DFT results

Task: estimate the DFT (r2SCAN) result for a Ti atom occupying an Y lattice site (Ti$_{\mathrm{Y}}$) in yttrium scandium telluride Y$_2$ScTe$_2$ (P4/mbm) (1 of 12 replaced).
Answer: DOS near E$_F$ (about ±0.4 eV) 0.868 states/eV per atom

Task: estimate the DFT (LDA) result for Ta$_2$NbWIr intermetallic (Fmm2).
Answer: DOS near E$_F$ (about ±0.4 eV) 0.645 states/eV per atom

Task: estimate the DFT (PBEsol) result for rhombohedral C4NbTi2W (No. 166).
Answer: DOS near E$_F$ (about ±0.4 eV) 0.339 states/eV per atom

Task: estimate the hybrid DFT (HSE06) result for a Nb atom occupying a W lattice site (Nb$_{\mathrm{W}}$) in hafnium tungsten carbide HfWC (P31m) (x_Nb = 11.1%).
Answer: DOS near E$_F$ (about ±0.4 eV) 0.364 states/eV per atom

Q: What does DFT (PBEsol) give for a Mn atom occupying a Fe lattice site (Mn$_{\mathrm{Fe}}$) (next to 3 Co, 6 Fe and 3 Ni) in Fe$_2$Co$_5$Ni$_3$ intermetallic (P3m1) (x_Mn = 16.7%) (remark: doubtful)?
A: The DOS near E$_F$ (about ±0.4 eV) is 1.290 states/eV per atom, the DOS spin polarization near E$_F$ is -30.36 %, the total spin moment per cell is 35.17 μ_B and the maximum site-projected spin moment is 2.123 μ_B.

Q: What does DFT (PBEsol) give for a neutral La vacancy (V$_{\mathrm{La}}$) (10-fold site) in lanthanum copper phosphide La$_2$Cu$_2$P$_3$ (P$\bar{1}$) (supercell size: 28 atoms)?
A: The DOS near E$_F$ (about ±0.4 eV) is 0.437 states/eV per atom.

Q: What does r2SCAN+SOC give for Zr$_4$IrPt$_7$Ag$_4$ intermetallic (C2/m) (close dopant pair)?
A: The DOS near E$_F$ (about ±0.4 eV) is 0.370 states/eV per atom.

Task: estimate the HSE06+D3(BJ) result for the bismuth selenide Bi$_3$Se$_4$ (R$\bar{3}$m).
Answer: DOS near E$_F$ (about ±0.4 eV) 0.308 states/eV per atom

Task: estimate the rev-vdW-DF2 result for WHfTe$_3$S (Cm).
Answer: DOS near E$_F$ (about ±0.4 eV) 0.593 states/eV per atom

Q: What does DFT (r2SCAN) give for ScW$_2$Al$_4$ intermetallic (I4/mmm)?
A: The DOS near E$_F$ (about ±0.4 eV) is 0.431 states/eV per atom.

Q: What does hybrid DFT (HSE06) give for the neutral O interstitial (O$_{\mathrm{i}}$) in Mg$_3$Pd intermetallic (P6$_3$cm) (supercell size: 24 atoms)?
A: The DOS near E$_F$ (about ±0.4 eV) is 0.330 states/eV per atom.

Task: estimate the HSEsol result for neutral Sn on the Sb site (Sn$_{\mathrm{Sb}}$) in lanthanum tin antimonide La$_4$SnSb$_2$ (I$\bar{4}$2d) (supercell size: 28 atoms).
Answer: DOS near E$_F$ (about ±0.4 eV) 0.750 states/eV per atom